ZrB2 (P6/mmm), Ru migration by the interstitial mechanism by r2SCAN (remark: not checked against measurements; may not be converged with the cell's size) → dissolution energy of Ru at the rate-limiting saddle point (reference: bulk ruthenium) 11.12 eV
bare Ru(0001), reaction Ru(tmm)(CO)3 → Ru(tmm)(CO)2* + CO* (Ru(tmm)(CO)3 = tricarbonyl(trimethylenemethane)ruthenium) at a full inhibitor layer of methanethiol (bound by MeSH → CH3S* + ½ H2; 6.3 per nm²), 1.57 nm² cell, gas at 10 Pa by transition-state theory on r²SCAN+rVV10 (remark: not checked against measurements; from a constrained structure, not a true saddle; the inhibitors move aside, over an unknown barrier; the top may be a constrained point on the way into the layer; with estimated vibrations) → activation energy for reaction out of the adsorbed state from the Arrhenius equation at 250 °C 1.73 eV, log10 of the first-order pre-exponential factor for reaction of the adsorbed species in s⁻¹ at 250 °C 12.8, log10 of the rate constant from the adsorbed state in s⁻¹ at 250 °C -3.8, log10(forward TOF / s⁻¹) at 250 °C, without the back reaction -12.9